ωB97X-D3(BJ) run on encounter complex of Co(CO)2(NO) and HCl en route to the oxidative-addition product CoHCl(CO)2(NO) in the gas phase, S = 0 (remark: spin-contaminated) finished: ΔS with respect to the free reactants at 298 K and 1 bar = -119.2 J/(mol K), Hirshfeld charge of the first reactant fragment = -0.16 e, magnitude of the net spin population on the first reactant's atoms = 0.02
TASK on r2SCAN geometries run on Sn-substituted InAs (F-43m, 1.56% Sn occupancy on the In site, 2.8×10²⁰ cm⁻³), ordered neutral dopants, r2SCAN+rVV10 lattice parameters of the pristine host, spin-orbit coupling neglected (remark: not checked against measurements; the Fermi level is uncertain; the sampled k-points may miss some valleys) finished: E_F − E_C = 1.129 eV
HSE06 hybrid DFT run on wurtzite AlN (#186), W interstitial, chemical potentials referenced to the elemental phases (remark: a lower state may be missing; the guest may have taken a host atom's site; a hybrid suits this metal reservoir poorly; not checked against measurements) finished: energy of formation for net charge +4 with the electron chemical potential at the VBM = 1.53 eV
rev-vdW-DF2 run on atomic H adsorbed on Ru(0001) precovered with 1.9 PhEt per nm², 1.59 nm² cell, PhEt: ethylbenzene finished: minimum adsorbate–surface H–Ru distance = 1.88 Å
HSE06 ΔSCF on r2SCAN geometries run on non-crystalline In–Ga–Zn oxide with [In]:[Ga]:[Zn] = 1:3:2, Zn atom (neighbours O at 1.94, 2.04 and 2.07 Å; H at 1.66 Å; nearest metal Ga at 2.83 Å; 1.66 Å from the defect) at an O vacancy holding one H (charge +1; as H on metal; the missing O was bonded to 1 In, 1 Ga and 1 Zn; nearest metals Zn at 1.8 Å, In at 2.2 Å, Ga at 2.7 Å, Zn at 3.3 Å and Zn at 3.7 Å) (remark: not checked against measurements; a learned potential made the glass; without the cell's charged background, about 0.2 eV higher per unit of positive charge) finished: Zn 2p BE shift vs. mean Zn BE of the defect-free film = 0.22 eV
transition-state theory on ωB97M-V//r2SCAN+rVV10 run on H-covered Ge(001)-2×1, reaction H* + H* → H2(g) (recombinative desorption; both atoms leave one Ge atom) with both atoms from the first of two neighbouring top atoms that aren't dimerised (GeH-H and SnH-H), 2.56 nm² cell (remark: r2SCAN+rVV10 missed its lab check on barriers) finished: common logarithm of the reaction rate constant over the barrier (s⁻¹) at T = 300 °C = -1.7, common logarithm of the reaction rate constant over the barrier (s⁻¹) at T = 400 °C = 0.6, common logarithm of the reaction rate constant over the barrier (s⁻¹) at T = 500 °C = 2.3
PBEsol on HSE06 geometries run on tetragonal GeO2, Ge vacancy defect, charge -1, spin 1/2, about Cs symmetry, nucleus: Ge with 6 O at 1.73 to 2.03 Å, 2.86 Å from the atom with the most spin (remark: the state is in doubt) finished: e²qQ/h of ⁷³Ge = 44.5 MHz, atomic spin population (Voronoi partitioning) = -0.002 electrons
HSE06 hybrid DFT run on near-interface O vacancy in Al2O3/Si(001), 0.2 Å into the amorphous Al2O3 from interface 1, the upper (001) face of Si against Al2O3, total charge 0, reaction: among the atoms of the O vacancy + H2, a step that breaks Si-Si, Al-O, O-Al, O-Al and H-H and forms Si-H, Si-H, Si-H and Al-H (remark: one path at one site in one model; not checked against measurements) finished: initial-state energy relative to the isolated neutral site and gas-phase H2 = 0.31 eV, energy of the final state with respect to the neutral site plus free H2 = 0.90 eV
r2SCAN+rVV10 run on H-covered Si(001)-2×1, band of the Ge-H stretch of GeH bonded to Ge and two Si (2 modes per cell) at the reacting site before the step BH3(g) + H* → BH2* + H2(g) (at a surface Ge atom next to Ge), 2.4 nm² cell finished: lowest harmonic frequency in the band = 2071 cm-1, ν̃_harm of the band's highest-wavenumber component = 2077 cm-1, ω_harm for an E-field along the surface normal = 2077 cm-1, harmonic frequency for in-plane polarization = 2071 cm-1
RPBE ΔSCF on r2SCAN+rVV10 geometries run on gaseous (cyclopentadienyl)indium (InCp), C atom (bonded to H, 2 C and In; one of 5 alike), free molecule (remark: its lab check passed, but lacked some of these elements) finished: C 1s binding energy (referenced to the vacuum level, calibrated to one measured line) = 289.76 eV, shift in C 1s core ionisation energy relative to carbon attached to 4 H in CH4 gas = -1.08 eV
r2SCAN+rVV10 with HSE06 band edges run on α-GeTe (#160), Ta on the Ge site, chemical potentials referenced to the elemental phases (remark: not checked against measurements) finished: formation energy (E_F = E_g/2) = 1.11 eV, thermodynamically stable charge state at E_F = E_VBM + E_g/2 = 1 e
r2SCAN+rVV10 run on single Zn atom on freestanding 1T-SnS2 monolayer with one S vacancy in the top S layer, adatom site after deposition from below (remark: the spin state depends on the k-mesh) finished: Zn magnetic moment (Hirshfeld) = 0.00 μ_B, total magnetisation = 0 μ_B